DFT results

At the DFT-r2SCAN level, Si(001) with 2 Si removed and 1 B, 2 P and 2 H atoms added (configuration 518438) shows an energy relative to the starting structure of -0.47 eV.